DFT results

Q: What does r²SCAN+U give for NaSr2Ni2O6 (space group C2/c, no. 15)?
A: The max. atomic moment is 1.95 Bohr magnetons, the μ_0M_s is 0.00 T and the energy of the lowest non-ferromagnetic order relative to the ferromagnetic state is -6 meV per magnetic atom.

Q: What does DFT-r2SCAN give for Sc2Ge (space group Pmma) (remark: the magnetic order is undecided)?
A: The max. atomic moment is 0.18 Bohr magnetons, the μ_0M_s is 0.00 T, the unsigned degree of spin polarisation at EF is 0.00 % and the energy of the lowest non-ferromagnetic order relative to the ferromagnetic state is -4 meV per magnetic atom.

Task: estimate the DFT-r2SCAN result for V2NiIn5 (space group P4/mbm, no. 127).
Answer: max. atomic moment 2.54 Bohr magnetons, μ_0M_s 0.00 T, unsigned degree of spin polarisation at EF 0.00 % and energy of the lowest non-ferromagnetic order relative to the ferromagnetic state -426 meV per magnetic atom

Q: What does r²SCAN+rVV10 give for Fe2NbSb (space group P3m1, no. 156) (remark: the magnetic order is undecided)?
A: The max. atomic moment is 2.84 Bohr magnetons, the μ_0M_s is 0.50 T, the unsigned degree of spin polarisation at EF is 79 % and the energy of the lowest non-ferromagnetic order relative to the ferromagnetic state is 0.0 meV per magnetic atom.

Task: estimate the DFT-r2SCAN result for Mn4Fe5 (space group P4/nmm, no. 129) (remark: the magnetic order is undecided).
Answer: max. atomic moment 3.80 Bohr magnetons, μ_0M_s 0.00 T, unsigned degree of spin polarisation at EF 0.00 % and energy of the lowest non-ferromagnetic order relative to the ferromagnetic state -106 meV per magnetic atom

Task: estimate the DFT-r2SCAN result for Sc4B3Bi (space group Pcca, no. 54) (remark: the magnetic order is undecided).
Answer: max. atomic moment 0.33 Bohr magnetons, μ_0M_s 0.05 T, unsigned degree of spin polarisation at EF 19 % and energy of the lowest non-ferromagnetic order relative to the ferromagnetic state 0.0 meV per magnetic atom

Task: estimate the r²SCAN+rVV10 result for LaMnRuO6 (space group P312, no. 149).
Answer: max. atomic moment 2.44 Bohr magnetons, μ_0M_s 0.00 T and energy of the lowest non-ferromagnetic order relative to the ferromagnetic state -78 meV per magnetic atom

Task: estimate the r²SCAN+rVV10 result for Mn3CoP3 (space group Pnma).
Answer: max. atomic moment 3.03 Bohr magnetons, μ_0M_s 0.00 T, unsigned degree of spin polarisation at EF 0.00 % and energy of the lowest non-ferromagnetic order relative to the ferromagnetic state -75 meV per magnetic atom